Simulation summary

With r2SCAN shifted to the HSE06 gap, we obtain for RbTaWO₆ (space group Imma) a long-wavelength refractive index of 2.09, an ε_∞ of 4.39, a refractive index at 589 nm of 2.17, a birefringence in the long-wavelength limit of 0.013, a birefringence Δn at 589 nm of 0.011 and a ν_d of 19.
Calculations on KTlSr₂Br₆ (space group R3) with r2SCAN+rVV10 yield a mean K Bader volume of 22.4 Å³, a mean Tl Bader volume of 34.7 Å³, a mean Sr Bader volume of 19.6 Å³ and a mean Br Bader volume of 45.0 Å³.
Calculations on Ba3Ni(CN)3 (space group P63/m) with r²SCAN yield an intensity reflection coefficient at 450 nm of 24 %, an intensity reflection coefficient at 550 nm of 37 %, an intensity reflection coefficient at 633 nm of 38 % and an intensity reflection coefficient at 650 nm of 39 %.
With r2SCAN shifted to the HSE06 gap, we obtain for KCo₅S₈ (space group C2/m) a long-wavelength refractive index of 3.72, an ε_∞ of 13.9, a refractive index at 589 nm of 4.50, a birefringence in the long-wavelength limit of 0.398, a birefringence Δn at 589 nm of 1.039 and a lowest photon energy with direct absorption coefficient α_dir ≥ 1 μm⁻¹ of 1.61 eV.
Calculations on La₂Ir₃CuGe₄ (space group P4̄m2) with r²SCAN yield a Fermi-level density of states g(E_F) in the presence of SOC of 0.52 per eV per atom.
With r²SCAN, we obtain for Nb2NiP (space group P21/m) a N(E_F) of 0.53 per eV per atom.
Calculations on Cr2As3 (space group C2/m) with r²SCAN yield a single-crystal elastic constant C44 of 59.1 GPa, a single-crystal elastic constant C55 of 63.2 GPa, a single-crystal elastic constant C66 of 80.6 GPa, a single-crystal elastic constant C15 of 26.7 GPa, a single-crystal elastic constant C25 of -20.8 GPa and a single-crystal elastic constant C35 of 1.1 GPa.
With r²SCAN, we obtain for La₂IrCu₂ (space group C2/m) a Fermi-level density of states g(E_F) in the presence of SOC of 0.68 per eV per atom and a spin-orbit-corrected cohesive energy E_coh of 4.76 eV/atom.
Calculations on TiSbPoO₆ (space group P312) with r²SCAN yield a magnetic moment per atom of 0.00 Bohr magnetons per atom.
Calculations on BiTaO4 (space group C2/c) with r²SCAN yield a heat of formation of -2.28 eV/atom.
With r²SCAN, we obtain for Zn3Sb2 (space group P-421m) a worst-axis ρ_0λ of 345 ×10⁻¹⁶ Ω m².
With r²SCAN, we obtain for V₆Mo₅Rh (space group Immm) a first-neighbor distance r(V–Mo) of 2.62 Å and a first-neighbor distance r(V–Rh) of 2.65 Å.
With r2SCAN+U, we obtain for Pb₂Cu₇(AsO₄)₆ (space group P1̄) a n(As 4s) per atom summed over filled states of 0.5, a mean energy of the filled arsenic 4s states measured from the valence band edge of -9.00 eV, a n(As 4p) per atom summed over filled states of 1.2, a mean energy of the filled arsenic 4p states measured from the valence band edge of -5.15 eV, a n(O 2p) per atom summed over filled states of 5.0 and a mean energy of the filled oxygen 2p states measured from the valence band edge of -2.99 eV.
With r²SCAN, we obtain for CuPd₃Te₆ (space group R3) a first-neighbor distance r(Cu–Te) of 2.66 Å and a first-neighbor distance r(Pd–Te) of 2.71 Å.
Calculations on YPdCu₄ (space group F4̄3m) with r²SCAN yield a L* of 76, a CIELAB a* of 2, a color parameter b* of -5 and a C* (CIELAB color) of 5.
With r2SCAN+U, we obtain for YCuF₅ (space group C2/c) a heat of formation of -3.32 eV/atom.